{"compound": "BiSb3Se2Te4", "system": "neutral vacancy on the Se sublattice (V_Se) (next to 1 Bi and 5 Sb) in a sheet, 20-atom cell", "method": "GGA-PBE", "separation of the outermost nuclei along the surface normal [angstrom]": 7.104, "average displacement of first-nearest-neighbor atoms away from the defect site [angstrom]": -0.099, "maximum host-atom displacement [angstrom]": 0.297}
{"compound": "Bi2CoAlO6", "space_group": "Pmm2", "method": "rev-vdW-DF2", "remark": "not the ground state", "largest local spin magnetic moment μ_spin [μ_B]": 2.819}
{"compound": "stishovite (silica)", "system": "(001) surface, 12.1 Å film", "method": "PBE+D3(BJ)", "remark": "doubtful: it includes the strain energy of another functional's geometry", "E_surf [J/m^2]": 3.05, "experimental value": "SiO2 (phase not stated): mean surface energy 0.287 J/m² (surface free energy in vacuo)"}
{"compound": "bismuth sulfoiodide", "space_group": "Pnma, No. 62", "system": "neutral vacancy on the S sublattice (V_S), 24-atom cell", "method": "GGA-PBE", "average displacement of first-nearest-neighbor atoms away from the defect site [angstrom]": -0.134, "maximum host-atom displacement [angstrom]": 0.493}
{"compound": "ReRuB4", "space_group": "P-6m2, No. 187", "system": "neutral vacancy on the Re sublattice (V_Re), 24-atom cell", "method": "r²SCAN", "average displacement of first-nearest-neighbor atoms away from the defect site [angstrom]": -0.034, "maximum host-atom displacement [angstrom]": 0.051}
{"compound": "chromium disilicide", "space_group": "I4/mmm, No. 139", "system": "Ta substituting for Cr (Ta_Cr), 1 in 9", "method": "vdW-DF", "remark": "doubtful: it includes the strain energy of another functional's geometry", "substitution energy E_sub [eV]": 0.39}
{"compound": "A15 niobium-germanium", "space_group": "Pm-3n, No. 223", "system": "Ga substituting for Ge (Ga_Ge), 1 in 8", "method": "r²SCAN", "substitution energy E_sub [eV]": 0.42}
{"compound": "Ta2NbSnTe4Se4", "system": "2D sheet", "method": "GGA-PBE", "remark": "doubtful: the cell and its end members may not have kept one structure", "enthalpy of mixing from the two-dimensional end members TaNbTe2Se2 and TaSnTe2Se2 of the same structure type [meV atom⁻¹]": 45.44}
{"compound": "dhcp aluminum(0001) surface", "system": "6.9 Å film", "method": "r²SCAN", "remark": "doubtful", "near-Fermi-level density of states (DOS, window half-width ≈ 0.2 eV) [states/eV per atom]": 0.259}
{"compound": "Li2NbBiO6", "space_group": "R3, No. 146", "system": "Ti substituting for Bi (Ti_Bi), 1 in 4", "method": "LDA", "remark": "doubtful", "net spin magnetisation per cell [μ_B]": 0.998}
{"compound": "MnP-type PtGe", "space_group": "Pnma", "system": "(001) surface, 15.2 Å film", "method": "optB86b-vdW", "near-Fermi-level density of states (DOS, window half-width ≈ 0.2 eV) [states/eV per atom]": 0.360}
{"compound": "InGe2NbO8", "space_group": "I-4m2, No. 119", "method": "GGA-PBEsol", "crystal density [g cm⁻³]": 5.829, "average nearest-neighbor distance ⟨dNN⟩ [angstrom]": 1.809, "unit-cell parameter a [angstrom]": 6.613, "c [angstrom]": 6.267}
{"compound": "Cd2Zn2SiGeS8", "space_group": "C2/m, No. 12", "method": "PBEsol+D3", "maximum phonon frequency at Γ (simulation cell) [cm-1]": 446.2}
{"compound": "iron monoaluminide", "space_group": "Pm-3m, No. 221", "system": "Sn substituting for Al (Sn_Al), 1 in 16", "method": "GGA-PBEsol", "remark": "doubtful: it includes the strain energy of another functional's geometry", "substitution energy E_sub [eV]": 1.19}
{"compound": "Ta2MoCo(110) surface", "space_group": "Fm-3m, No. 225", "system": "6.7 Å film", "method": "LDA", "WF [eV]": 4.55}
{"compound": "cadmium sulphide", "space_group": "P6_3/mmc, No. 194", "method": "GGA-PBEsol", "unit-cell parameter a [angstrom]": 3.815, "c [angstrom]": 6.376, "crystal density [g cm⁻³]": 5.971, "average nearest-neighbor distance ⟨dNN⟩ [angstrom]": 2.719, "smallest interatomic separation [angstrom]": 2.719, "experimental value": "CdS (wurtzite, P63mc): density 4.84 g/cm³"}
{"compound": "NbRu2Al(110) surface", "space_group": "P4/mmm, No. 123", "system": "6.5 Å film", "method": "GGA-PBE", "remark": "doubtful: it includes the strain energy of another functional's geometry", "E_surf [J/m^2]": 2.22}
{"compound": "GeSi2N4(001) surface", "space_group": "P2_1/m, No. 11", "system": "13.6 Å film", "method": "GGA-PBEsol", "computed Eg (direct) [eV]": 3.213}
{"compound": "NaCrSe2(11-20) surface", "space_group": "R-3m, No. 166", "system": "7.4 Å film", "method": "GGA-PBEsol", "WF [eV]": 4.09}
{"compound": "In2Ga3PAs4", "space_group": "I-4m2", "method": "PET-OMat-S (machine-learned potential)", "lowest optical-branch frequency at the BZ center (negative for an imaginary mode) [cm-1]": 48.70}
{"compound": "SnGeS4", "space_group": "P2/m", "method": "PBE+D3(BJ)", "unit-cell parameter a [angstrom]": 5.769, "cell length b [angstrom]": 3.541, "c [angstrom]": 6.154, "crystal density [g cm⁻³]": 4.221, "average nearest-neighbor distance ⟨dNN⟩ [angstrom]": 2.463, "β (conventional cell) [degrees]": 90.18}
{"compound": "LiNiGa2", "space_group": "Fm-3m, No. 225", "system": "Ru substituting for Ni (Ru_Ni), 1 in 8", "method": "r²SCAN", "near-Fermi-level density of states (DOS, window half-width ≈ 0.4 eV) [states/eV per atom]": 0.296}
{"compound": "SnSi2Ge3", "space_group": "P3m1, No. 156", "system": "neutral Si antisite on the Ge site (Si_Ge) (next to 1 Si and 3 Sn), 24-atom cell", "method": "GGA-PBEsol", "near-Fermi-level density of states (DOS, window half-width ≈ 0.4 eV) [states/eV per atom]": 0.083}
{"compound": "MnFeNi2", "space_group": "P4/mmm, No. 123", "system": "Cu substituting for Ni (Cu_Ni), 25% Cu", "method": "GGA-PBE", "largest local spin magnetic moment μ_spin [μ_B]": 3.326}
{"compound": "aluminium vanadate(100) surface", "space_group": "I-4m2, No. 119", "system": "7.4 Å film", "method": "HSE", "computed Eg (direct) [eV]": 2.916}
{"compound": "L10 iron palladium(110) surface", "system": "5.7 Å film", "method": "AM05", "computed band gap Eg [eV]": 0.00}
{"compound": "Sn3GeHf2N8", "space_group": "Pm, No. 6", "method": "GGA-PBE", "volume [Å³/atom]": 16.4}
{"compound": "ordered SnS0.5Se1.5", "space_group": "P2_1/m, No. 11", "method": "r²SCAN", "computed band gap Eg [eV]": 1.03}
{"compound": "FeNi2", "space_group": "I4/mmm", "method": "r²SCAN", "near-Fermi-level density of states (DOS, window half-width ≈ 0.4 eV) [states/eV per atom]": 0.770, "spin polarization around the Fermi energy [%]": -58.15, "largest local spin magnetic moment μ_spin [μ_B]": 2.978}
{"compound": "RuNiGe2(100) surface", "space_group": "P2_1, No. 4", "system": "14.3 Å film", "method": "MACE-MPA-0 (machine-learned potential)", "E_surf [J/m^2]": 1.18}
{"compound": "ordered PtS0.5Se1.5", "space_group": "P2/m, No. 10", "system": "2D sheet, 2 layers", "method": "PBE+D3(BJ)", "cleavage energy [J/m^2]": 0.66}
{"compound": "LiAlH4", "space_group": "Cmm2", "system": "O substituting for H (1-fold site), under +0.75% of biaxial strain in the (110) plane, 6.25% O", "method": "GGA-PBEsol", "computed largest Eg near the Fermi energy [eV]": 2.854, "computed HOMO-LUMO energy gap ΔEHL [eV]": 0.000}